First-principles data

film of Cu$_3$Al(001) (Pmmn) on SrCuAs(0001) (P6$_3$/mmc)
functional: r2SCAN+rVV10 with HSE06 band edges
remark: this method failed a lab check: a barrier's change between two metals on one substrate
Φ$_{Bn}$: 0.77 eV
Φ$_{Bp}$: -0.25 eV

HfSSe on WSTe
functional: r2SCAN+rVV10
remark: unreliable, as it has next to no gap
binding energy between the layers: 16.41 meV/Å^2
vdW gap width: 3.734 Å
interfacial dipole: 0.40 eV

Ba$_2$ZnBi$_2$(011) (Ibam)/Ba$_2$ZrO$_4$(110) (I4/mmm) heterojunction
functional: r2SCAN+rVV10 with HSE06 band edges
valence band offset E$_v$(Ba$_2$ZnBi$_2$) − E$_v$(Ba$_2$ZrO$_4$): 3.63 eV
conduction band offset E$_c$(Ba$_2$ZnBi$_2$) − E$_c$(Ba$_2$ZrO$_4$): -0.95 eV

CdS(0001)A (P6$_3$mc) with an YCo$_5$(0001) (P6/mmm) overlayer
functional: r2SCAN+rVV10
remark: this method failed a lab check: work of separation
work of interfacial separation: 2.00 J m-2

film of Sn(101) (I4$_1$/amd) on NbO$_2$(100) (I4$_1$/a)
functional: r2SCAN+rVV10 with HSE06 band edges
remark: this method failed a lab check: a barrier's change between two metals on one substrate
Φ$_{Bn}$: 0.38 eV
Φ$_{Bp}$: 1.13 eV

SnTe(110) (Fm-3m) with a ZrMo$_2$(110) (Fd-3m) overlayer
functional: r2SCAN+rVV10
remark: this method failed a lab check: work of separation
work of interfacial separation: 2.78 J m-2

CoAl(110) on SiC(11−20) (4H structure)
functional: r2SCAN+rVV10
remark: this method failed its lab check
work of separation (WoS): 3.03 J m-2
work of adhesion (limited to the metal's work of cohesion): 3.03 J m-2
Young–Dupré contact angle: 82 °

CsCl(110) (Pm-3m) with a RuAl(110) (Pm-3m) overlayer
functional: r2SCAN+rVV10
remark: this method failed a lab check: work of separation
work of interfacial separation: 0.54 J m-2